DFT results

With r²SCAN, we obtain for an added Rh atom in a-SiCN:H (H content 39 at.%) (q = +1, average of the lowest-energy sites of the cells) (remark: this method missed its lab check; the glass is a bond-switching model) a shortest interatomic distance from Rh of 1.55 Å.

Calculations on an excess Rh atom in non-crystalline Al<sub>2</sub>O<sub>3</sub> (q = +2, average of the lowest-energy sites of the cells) with r²SCAN (remark: this method missed its lab check; a learned potential made the glass) yield a shortest interatomic distance from Rh of 2.00 Å.

Calculations on substitutional Rh on the Ta site at the 1/2⟨111⟩ edge dislocation in cubic tantalum metal in Im-3m (b = 1/2⟨111⟩, line direction ⟨112⟩, slip plane (110), defect spacing of 8.0 Å along the line) with PBEsol yield a nearest-neighbor distance of Rh at the dislocation core of 2.51 Å, a Loewdin partial charge of the rhodium atom at the dislocation core of 0.25 e, a distance r from the core center, most stable site of 1.2 Å and a Voronoi excess volume of its most favourable core site before segregation of -3.2 %.

Calculations on an excess Rh atom in non-crystalline HfO<sub>2</sub> (q = +3, average of the lowest-energy sites of the cells) with r²SCAN (remark: this method missed its lab check; a learned potential made the glass) yield a shortest interatomic distance from Rh of 1.99 Å.

With r²SCAN, we obtain for an extra Rh atom in amorphous HfSiO4 (charge +2, mean over cells' lowest sites) (remark: this method missed its lab check; a learned potential made the glass) a shortest interatomic distance from Rh of 2.03 Å.

With r²SCAN, we obtain for Rh dopant at an Si lattice site, 1/2⟨110⟩{001} Lomer edge dislocation, in cubic elemental silicon in Fd-3m (Burgers vector 1/2⟨110⟩, line along ⟨110⟩, glide plane (001), core structure: 5/7 ring, one defect per 15.4 Å of line) (remark: the crystal between the cell's cores is strongly sheared) a nearest-neighbour distance of Rh in the bulk, charge state +1 of 2.33 Å and a Löwdin partial charge of Rh in the bulk for the +1 charge state of 0.17 e.

With PBEsol, we obtain for Cu-site Rh impurity at the 60° dislocation (b = 1/2⟨110⟩) in cubic copper in Fm-3m (b = 1/2⟨110⟩, line direction ⟨110⟩, slip plane (111), defect spacing of 7.6 Å along the line) a d<sub>NN</sub>(Rh) in the bulk of 2.54 Å and a Löwdin partial charge of Rh in bulk material of -0.42 e.